WS2, free-standing 2D crystal
functional: r²SCAN
mean 2D Young's modulus: 148.2 N/m

GeSSe, free-standing 2D crystal
functional: PET-MAD-S 1.6 (machine-learned potential)
mean 2D Young's modulus: 56.66 N/m

GeI2, free-standing 2D crystal
functional: PBEsol
mean 2D Young's modulus: 24.95 N/m

Sb2Se2Te, free-standing 2D crystal
functional: PBEsol
mean 2D Young's modulus: 60.71 N/m

MoTe2, free-standing 2D crystal
functional: PET-OMAD-S (machine-learned potential)
mean 2D Young's modulus: 87.73 N/m

InGaS2, free-standing 2D crystal
functional: SevenNet-0 (machine-learned potential)
mean 2D Young's modulus: 51.40 N/m

PbCl2, free-standing 2D crystal
functional: PET-OMAD-S (machine-learned potential)
mean 2D Young's modulus: 14.05 N/m

In2TeSe, free-standing 2D crystal
functional: PET-OMAD-S (machine-learned potential)
mean 2D Young's modulus: 40.60 N/m